crystal, symmetry, system, method, remark, E_surf [J/m^2]
Nb5Mo4(10-10) surface, "P-3m1, #164", 7.8 Å film, hybrid DFT (HSE06), doubtful: it includes the strain energy of another functional's geometry, 3.1
CoNi2Sn4(110) surface, "C2/m, #12", 3.8 Å film, r²SCAN+rVV10, doubtful: it includes the strain energy of another functional's geometry, 1.2
CaRuBN(100) surface, "P4/nmm, #129", 7.1 Å film, HSEsol, doubtful: it includes the strain energy of another functional's geometry, 1.9
La2RhSn4(010) surface, "Amm2, #38", 6.9 Å film, hybrid DFT (HSE06), doubtful: it includes the strain energy of another functional's geometry, 1.2
TiIr2, Cmmm, "(010) surface, 11.8 Å film", DFT (PBEsol), -, 3.2
Zr2BTe(11-20) surface, "P63/mmc, #194", 9.0 Å film, BEEF-vdW, doubtful: it includes the strain energy of another functional's geometry, 1.7
UPtGe(100) surface, "Imm2, #44", 8.7 Å film, PET-OMat-S (machine-learned potential), -, 1.3
Ti3Cu2Al4(110) surface, "C2/m, #12", 11.2 Å film, DFT (LDA), doubtful: it includes the strain energy of another functional's geometry, 2.3
Nb2WTiO8(100) surface, "Cmmm, #65", 3.4 Å film, r²SCAN+D3(BJ)-ATM, doubtful: it includes the strain energy of another functional's geometry, 1.5
ytterbium dodecaboride (YbB12), "Fm-3m, #225", "(001) slab, 7.5 Å film", DFT (PBEsol), -, 3.9
Ti4NbGa3(100) surface, "I4/mcm, #140", 10.1 Å film, SevenNet-l3i5 (machine-learned potential), -, 1.9
CrRh4(110) surface, "I4/m, #87", 4.2 Å film, BLYP, doubtful: it includes the strain energy of another functional's geometry, 1.9